Computed values

Task: estimate the rev-vdW-DF2//r2SCAN+rVV10 result for an inhibitor layer of 3-hexyne (bound by hexyne → C6H9* + ½ H2) on bare Mo(110) (1.54 nm² cell) (remark: r2SCAN+rVV10 missed its lab check on layers' densities and losses).
Answer: incremental reaction energy per molecule from 0 to 0.7 molecules per nm² -3.53 eV, incremental reaction energy per molecule from 0.7 to 1.3 molecules per nm² -3.50 eV, incremental reaction energy per molecule from 1.3 to 2 molecules per nm² -3.33 eV, incremental reaction energy per molecule from 2 to 2.6 molecules per nm² -3.25 eV, incremental reaction energy per molecule from 2.6 to 3.3 molecules per nm² -1.72 eV and incremental reaction energy per molecule from 3.3 to 3.9 molecules per nm² -1.00 eV

Q: What does optB88-vdW on rev-vdW-DF2 geometries give for an ordered monolayer of the phosphonic acid C4H11O3P (R-PO(OH)2 → RPO3H* + ½ H2, R = butyl) on bare (100) surface of TiN (remark: not checked against measurements; a small difference, which magnifies errors)?
A: The ΔE per added molecule (3.20 → 3.74 molecules/nm², ΔE < 0 favorable) is -3.6 eV and the ΔE per added molecule (3.74 → 4.48 molecules/nm², ΔE < 0 favorable) is -3.7 eV.

Q: What does rev-vdW-DF2 give for an ordered monolayer of the carboxylic acid C12H24O2 (R-COOH → RCOO* + ½ H2, R = undecyl) on pristine W(110) (remark: not checked against measurements; a small difference, which magnifies errors)?
A: The ΔE per added molecule (4.04 → 4.72 molecules/nm², ΔE < 0 favorable) is -3.4 eV.

Task: estimate the rev-vdW-DF2//r2SCAN+rVV10 result for an inhibitor layer of butanoic acid (bound by nPrCOOH + OH* → C4H7O2* + H2O) on amorphous HfO2 with 6.7 OH per nm² (1.19 nm² cell) (remark: r2SCAN+rVV10 missed its lab check on layers' densities and losses; one patch of a glass that a learned potential made).
Answer: incremental reaction energy per molecule from 0 to 0.8 molecules per nm² -0.48 eV, incremental reaction energy per molecule from 0.8 to 1.7 molecules per nm² -0.62 eV, incremental reaction energy per molecule from 1.7 to 2.5 molecules per nm² -0.92 eV, incremental reaction energy per molecule from 2.5 to 3.3 molecules per nm² -1.00 eV, incremental reaction energy per molecule from 3.3 to 4.2 molecules per nm² -0.18 eV and incremental reaction energy per molecule from 4.2 to 5 molecules per nm² -0.15 eV

Task: estimate the rev-vdW-DF2//r2SCAN+rVV10 result for an inhibitor layer of acetylacetone (enol) (bound by Hacac + OH* → C5H7O2* + H2O) on amorphous-like RuO₂ layer on Ru(0001) with 3.8 surface OH per nm² (modelling Ru's native oxide) (1.57 nm² surface unit cell) (remark: r2SCAN+rVV10 missed its lab check on layers' densities and losses; its electronic state is in doubt; one patch of a glass that a learned potential made; sensitive to the site).
Answer: incremental reaction energy per molecule from 0 to 0.6 molecules per nm² -0.79 eV, incremental reaction energy per molecule from 0.6 to 1.3 molecules per nm² -0.29 eV, incremental reaction energy per molecule from 1.3 to 1.9 molecules per nm² -0.44 eV, incremental reaction energy per molecule from 1.9 to 2.5 molecules per nm² 0.10 eV and incremental reaction energy per molecule from 2.5 to 3.2 molecules per nm² 0.77 eV

Q: What does r2SCAN+rVV10 on rev-vdW-DF2 geometries give for an ordered monolayer of the alkyne C20H38 (R-C≡CH → RCC* + ½ H2, R = octadecyl) on pristine Ru(0001) (remark: not checked against measurements; a small difference, which magnifies errors)?
A: The ΔE per added molecule (3.97 → 4.54 molecules/nm², ΔE < 0 favorable) is -3.3 eV and the ΔE per added molecule (4.54 → 5.29 molecules/nm², ΔE < 0 favorable) is -3.1 eV.

Task: estimate the optB88-vdW on rev-vdW-DF2 geometries result for an ordered monolayer of the carboxylic acid C7HF5O2 (R-COOH → RCOO* + ½ H2, R = pentafluorophenyl) on pristine Cu(111) (remark: not checked against measurements; a small difference, which magnifies errors).
Answer: ΔE per added molecule (2.60 → 3.04 molecules/nm², ΔE < 0 favorable) -2.3 eV and ΔE per added molecule (3.04 → 3.64 molecules/nm², ΔE < 0 favorable) -1.7 eV

Task: estimate the rev-vdW-DF2 result for an ordered monolayer of the phosphonic acid C12H27O3P (R-PO(OH)2 → RPO3H* + H*, R = dodecyl, H* on a surface anion) on bare wurtzite ZnO(10-10) (remark: not checked against measurements; a small difference, which magnifies errors; at one density or more, a proton has passed between the heads, so the equation gives their average form; at one density or more, protons moved, so the layer isn't quite the equation's product).
Answer: ΔE per added molecule (2.98 → 3.98 molecules/nm², ΔE < 0 favorable) -3.3 eV